Computed values

Q: What does r2SCAN+rVV10 give for the (01-12) surface of trigonal Ge2 Te3 (space group P-3m1)?
A: The work function is 4.84 eV.

Task: estimate the r2SCAN+DMFT at 600 K with a fixed double counting, paramagnetic, with an assumed rate for phonons result for L12 FePd3.
Answer: resistivity at 600 K by DMFT 89 μΩ cm

Q: What does r2SCAN give for the (103) surface of tetragonal B1 Nd2 Pd4 Rh2 (space group P4/mmm)?
A: The work function is 3.54 eV.

Q: What does r2SCAN give for monoclinic Cl2 Mg1 O8 (space group P21/c)?
A: The bulk modulus is 35 GPa.

Q: What does Meep, on r2SCAN+rVV10 give for rhombohedral Li5 Sn2 (space group R-3m)?
A: The wire-grid extinction ratio at 248 nm is 20.2 dB and the wire-grid transmittance at 248 nm is 51 %.

Q: What does r2SCAN+rVV10 give for tetragonal Ag2 Be1 S4 Sn1 (space group I-4)?
A: The shear modulus is 18 GPa and the Young's modulus is 50 GPa.

Q: What does HSE06 give for CsGaS2-mC16 (space group C2/c)?
A: The theoretical band gap is 4.29 eV.

Task: estimate the G0W0@r2SCAN result for tetragonal Ga1 P1 Pt5 (space group P4/mmm).
Answer: lifetime of electrons at 2 eV by G0W0 12.9 fs, inelastic mean free path of electrons at 2 eV by G0W0 9.5 nm, inelastic mean free path of electrons at 5 eV by G0W0 2.1 nm, lifetime of holes at 2 eV by G0W0 11.0 fs and inelastic mean free path of holes at 2 eV by G0W0 2.92 nm

Q: What does r2SCAN give for SrCa2Ir (space group Pnma)?
A: The bulk modulus is 35 GPa.

Q: What does r2SCAN+rVV10 give for the (100) surface of orthorhombic Se4 Sr1 Y2 (space group Pnma)?
A: The ionization energy is 5.06 eV.

Q: What does r2SCAN give for tetragonal Pt6 Sc1 Sn1 (space group P4/mmm)?
A: The bulk modulus is 219 GPa.

Task: estimate the HSE06 result for tetragonal ordered Mg0.2Hg0.8S (space group I-4m2).
Answer: magnetic moment 0.00 μB per atom

Task: estimate the r2SCAN+rVV10 result for the (10-12) surface of La3Bi2Se (space group P-3m1).
Answer: work function 3.17 eV

Task: estimate the PBEsol result for Zn2GeS4 (space group I-42m) (temperature: 300).
Answer: lattice thermal conductivity along c at 300 K by the Boltzmann equation in PBEsol 15.46 W/(m K)

Task: estimate the strained cells' stresses (r2SCAN+rVV10) result for tetragonal Hf1 Li2 Mg1 S4 (space group I-4m2).
Answer: longitudinal modulus, as AMSET was given it 136 GPa

Task: estimate the Boltzmann equation in the hybrid HSE06 result for monoclinic O3 Tb2 (space group C2/m).
Answer: share of the lattice thermal conductivity that is tunnelling between modes at 300 K by the Boltzmann equation in HSE06 14.73 %, ratio of the best direction's lattice thermal conductivity to the worst's at 300 K by the Boltzmann equation in HSE06 1.37, lattice thermal conductivity in its worst direction at 300 K by the Boltzmann equation in HSE06 2.93 W/(m K), mean width of the phonons, as a share of their frequency, at 300 K by the Boltzmann equation in HSE06 4.53 % and mean lattice thermal conductivity in HSE06 at 300 K 3.4 W/(m K)

Q: What does r2SCAN give for the (11-22) surface of hexagonal N1 Si3 W5 (space group P63/mcm)?
A: The surface energy is 1.69 J/m².

Q: What does r2SCAN give for Hf4C3 (space group R-3m)?
A: The density is 12.51 g/cm³, the energy above competing phases is 35 meV/atom and the states at Fermi level is 0.379 per eV per atom.

Task: estimate the HSE06 result for orthorhombic La2 O5 Zr1 (space group Pnma).
Answer: theoretical least direct gap 5.61 eV and theoretical band gap with spin-orbit coupling 5.54 eV

Task: estimate the r2SCAN result for trigonal C1 N1 Ta6 (space group P-31c).
Answer: density 15.47 g/cm³, energy above competing phases 108 meV/atom, cohesive energy 8.07 eV/atom and states at Fermi level 0.79 per eV per atom

Q: What does r2SCAN give for the (310) surface of monoclinic N2 O3 Zr8 (space group C2/m)?
A: The surface energy is 1.92 J/m².

Task: estimate the r2SCAN result for the (11-3) surface of RbCO2N4 (space group C2/c).
Answer: surface energy 0.12 J/m²

Q: What does r2SCAN give for orthorhombic Cu1 Nd3 O1 (space group Cmcm)?
A: The formation energy is -1.26 eV per atom.

Task: estimate the r2SCAN+rVV10 result for the (120) surface of orthorhombic As1 Br2 Na5 S4 (space group Amm2).
Answer: surface energy 0.32 J/m²